Crystal; Space group; Functional; Remark; Result
InSbS; C2/m; r2SCAN with spin–orbit coupling; The undoped crystal's own electrons and holes change the coefficient by 10 μV/K or more up to 10¹⁸ per cm³ at 900 K, and the second set's often at heavier doping and lower temperature too. Those values hang on the gap, and on giving electrons and holes the same relaxation time. r2SCAN usually makes a gap too narrow. HSE06 gives these bands a gap of 1.34 eV; "undoped Seebeck coefficient α at 600 K (scattering rate ∝ DOS) -852 μV/K; undoped Seebeck coefficient α at 900 K (scattering rate ∝ DOS) -566 μV/K"
Ga5P3Se3; Pmm2; r2SCAN with spin–orbit coupling; The undoped crystal's own electrons and holes change the coefficient by 10 μV/K or more up to 10¹⁸ per cm³ at 900 K, and the second set's often at heavier doping and lower temperature too. Those values hang on the gap, and on giving electrons and holes the same relaxation time. r2SCAN usually makes a gap too narrow. HSE06 gives these bands a gap of 1.58 eV; "undoped Seebeck coefficient α at 600 K (scattering rate ∝ DOS) -865 μV/K; undoped Seebeck coefficient α at 900 K (scattering rate ∝ DOS) -567 μV/K"
BeSnSb2; I-42d; r2SCAN with spin–orbit coupling; The undoped crystal's own electrons and holes change the coefficient by 10 μV/K or more up to 10¹⁹ per cm³ at 300 K, up to 10¹⁹ at 600 K and up to 10²⁰ at 900 K, and the second set's often at heavier doping and lower temperature too. Those values hang on the gap, and on giving electrons and holes the same relaxation time. r2SCAN usually makes a gap too narrow. HSE06 gives these bands a gap of 0.37 eV; "undoped Seebeck coefficient α at 300 K (scattering rate ∝ DOS) 64 μV/K; undoped Seebeck coefficient α at 600 K (scattering rate ∝ DOS) 38 μV/K; undoped Seebeck coefficient α at 900 K (scattering rate ∝ DOS) 34 μV/K"
Ag3PSe4; I-42m; HSE06 with spin–orbit coupling; -; undoped Seebeck coefficient α at 900 K (scattering rate ∝ DOS) -654 μV/K